[DFT (LDA)] Al2PSb [Cm]: mass per unit volume = 4.507 g/cm^3, average distance from each atom to its closest neighbor = 2.496 angstrom, length of lattice vector a = 5.819 angstrom, length of lattice vector b = 5.080 angstrom, c lattice constant = 5.842 angstrom, conventional unit-cell parameter β = 118.1 °
[DFT-PBEsol] cubic lanthanum aluminium oxide [Pm-3m]: mass per unit volume = 6.622 g/cm^3, average distance from each atom to its closest neighbor = 2.042 angstrom, length of lattice vector a = 3.771 angstrom, minimum nearest-neighbour distance for Al = 1.886 angstrom; vs lab value: a = 3.78 Å (perovskite); LaAlO3 (perovskite, R-3c): density = 6.532 g/cm³ (from unit-cell volume)
[DFT-PBEsol] AgCoSn [I4/mmm]: mass per unit volume = 9.696 g/cm^3, average distance from each atom to its closest neighbor = 2.600 angstrom, length of lattice vector a = 3.733 angstrom, c lattice constant = 14.04 angstrom, average of the 9 shortest interatomic distances from the Co site = 2.684 angstrom
[DFT-PBEsol] Zn4PtMn3 [Cmmm]: mass per unit volume = 9.767 g/cm^3, average distance from each atom to its closest neighbor = 2.607 angstrom, length of lattice vector a = 7.222 angstrom, length of lattice vector b = 7.740 angstrom, c lattice constant = 3.780 angstrom, average of the 12 shortest interatomic distances from the Pt site = 2.668 angstrom
[DFT-PBEsol] Zn5PbS6 [P3m1]: mass per unit volume = 4.777 g/cm^3, average distance from each atom to its closest neighbor = 2.356 angstrom, length of lattice vector a = 3.823 angstrom, c lattice constant = 19.95 angstrom, average of the 4 shortest interatomic distances from the Pb site = 2.788 angstrom
[DFT-PBEsol] Ba3SeTe2 [P3m1], 12% unlike-species pairs, P3m1 ordering: mass per unit volume = 5.208 g/cm^3, average distance from each atom to its closest neighbor = 3.396 angstrom, length of lattice vector a = 4.727 angstrom, c lattice constant = 24.59 angstrom
[DFT-r2SCAN] Na4Br3Cl [Pm-3m], +1% biaxial strain in the (001) plane: mass per unit volume = 2.990 g/cm^3, average distance from each atom to its closest neighbor = 2.916 angstrom, shortest center-to-vertex distance in the Cl coordination polyhedron = 2.916 angstrom, longest Cl–X distance (X = first-shell neighbor) = 2.956 angstrom, (001) out-of-plane strain = -0.358 %
[DFT-PBEsol] AgInO [Cmme]: mass per unit volume = 7.343 g/cm^3, average distance from each atom to its closest neighbor = 2.148 angstrom, length of lattice vector b = 8.672 angstrom